First-principles data

crystal  method  remark  result
glassy Ge0.24As0.3Se0.2S0.26  r²SCAN+rVV10  a learned potential made the glass  harmonic heat capacity (100 K) 0.236 J/(g K); harmonic heat capacity (150 K) 0.296 J/(g K); harmonic heat capacity (200 K) 0.329 J/(g K); harmonic heat capacity (250 K) 0.348 J/(g K); harmonic heat capacity (300 K) 0.360 J/(g K); harmonic heat capacity (400 K) 0.372 J/(g K)
glassy Si0.65B0.35O1.825  r²SCAN+rVV10  a learned potential made the glass  harmonic heat capacity (100 K) 0.286 J/(g K); harmonic heat capacity (150 K) 0.434 J/(g K); harmonic heat capacity (200 K) 0.563 J/(g K); harmonic heat capacity (250 K) 0.674 J/(g K); harmonic heat capacity (300 K) 0.771 J/(g K); harmonic heat capacity (400 K) 0.924 J/(g K)
amorphous Co66Hf16Nb11Ta7  r2SCAN meta-GGA  a learned potential made the glass; some cells are partly ordered  harmonic heat capacity (500 K) 0.270 J/(g K); harmonic heat capacity (600 K) 0.272 J/(g K)
glassy In0.78Ga0.17Sn0.05O1.52  r²SCAN+rVV10  a learned potential made the glass  harmonic heat capacity (100 K) 0.168 J/(g K); harmonic heat capacity (150 K) 0.245 J/(g K); harmonic heat capacity (200 K) 0.303 J/(g K); harmonic heat capacity (250 K) 0.346 J/(g K); harmonic heat capacity (300 K) 0.376 J/(g K); harmonic heat capacity (400 K) 0.414 J/(g K)
glassy In0.76Ga0.18Zn0.06O1.47  r²SCAN+rVV10  a learned potential made the glass  harmonic heat capacity (100 K) 0.174 J/(g K); harmonic heat capacity (150 K) 0.251 J/(g K); harmonic heat capacity (200 K) 0.309 J/(g K); harmonic heat capacity (250 K) 0.351 J/(g K); harmonic heat capacity (300 K) 0.382 J/(g K); harmonic heat capacity (400 K) 0.419 J/(g K)
non-crystalline Fe0.63Ni0.23Nb0.14  r2SCAN meta-GGA  a learned potential made the glass; some cells are partly ordered  harmonic heat capacity (100 K) 0.229 J/(g K); harmonic heat capacity (150 K) 0.305 J/(g K); harmonic heat capacity (200 K) 0.342 J/(g K); harmonic heat capacity (250 K) 0.363 J/(g K); harmonic heat capacity (300 K) 0.374 J/(g K); harmonic heat capacity (400 K) 0.387 J/(g K)
glassy Ga0.12Ge0.24Se0.64  r²SCAN+rVV10  a learned potential made the glass  harmonic heat capacity (500 K) 0.320 J/(g K); harmonic heat capacity (600 K) 0.322 J/(g K)
non-crystalline Fe0.6Ni0.21Zr0.19  r2SCAN meta-GGA  a learned potential made the glass  harmonic heat capacity (100 K) 0.235 J/(g K); harmonic heat capacity (150 K) 0.306 J/(g K); harmonic heat capacity (200 K) 0.340 J/(g K); harmonic heat capacity (250 K) 0.358 J/(g K); harmonic heat capacity (300 K) 0.369 J/(g K); harmonic heat capacity (400 K) 0.380 J/(g K)